ordered Ga$_{0.8}$Al$_{0.2}$P (Imm2, No. 44), neutral phosphorus-site vacancy (VP) (next to 2 Al and 2 Ga), simulation box of 30 atoms by PBE → average outward breathing displacement of the defect's nearest neighbours -0.201 Å, largest displacement of a host atom 0.229 Å
CdF$_{6}$Sn (R-3, No. 148), antimony substitutional on tin (SbSn), 1 out of 4 by PBE (remark: doubtful) → ΔE$_{sub}$ 1.72 eV